In₄PtSr (Cmcm) by r2SCAN+rVV10 -> bulk modulus 65 GPa
NbMoGaC (P63mc) by r2SCAN -> bulk modulus 192 GPa